With HSE06 hybrid DFT, we obtain for a neutral Fe vacancy (VFe) in FeAsO4 (space group No. 5) (24-atom supercell, elemental reference states) (remark: doubtful: it includes the strain energy of another functional's geometry) a formation energy E_f of 9.36 eV. With HSE06 hybrid DFT, we obtain for P substituting for O (next to 2 Ge) in Ba2CuGe2O7 (space group P-421m) (1 in 28) a theoretical energy of the lowest unoccupied state relative to the highest occupied state of 2.124 eV, a net spin magnetic moment per cell of 5 μ_B and a largest local spin magnetic moment μ_spin of 0.757 μ_B. With N12, we obtain for Zn incorporated on the Ga sublattice (ZnGa) (site 4 of 5) in In3Ga5P7As (space group No. 25) (1 of 10 replaced) (remark: doubtful: it includes the strain energy of another functional's geometry) an energy of substitution of 0.89 eV. With DFT-LDA, we obtain for Ni2Pd2CuAg (space group No. 2) a total magnetic moment per atom of 0.23 μ_B/atom. Calculations on the (001) surface of Ir5Rh4 (space group I4/mmm) (5.7 Å film) with vdW-DF yield a vacuum work function of 4.98 eV. Calculations on a (100)-oriented surface of PbBiO2F (space group No. 11) (thickness t = 12.3 Å) with rVV10 (remark: doubtful: it includes the strain energy of another functional's geometry) yield a surface formation energy of 0.53 J/m2. Calculations on As incorporated on the N sublattice (As_{N}) in VTi3C3N (space group No. 160) (1 of 4 replaced) with HSE06 hybrid DFT yield an electronic density of states near the Fermi level (within about 0.4 eV) of 0.214 states/eV per atom. With DFT (PBEsol), we obtain for NbMo8 (space group No. 139) a second-order elastic constant C33 of 482.8 GPa, a second-order elastic constant C44 of 102.4 GPa, an isotropic Poisson ratio (VRH) of 0.301, a longitudinal acoustic velocity (polycrystalline average) of 6.518 km s⁻¹, a polycrystalline transverse sound velocity of 3.476 km s⁻¹ and a Debye temperature ΘD from the average sound velocity of 463.2 K.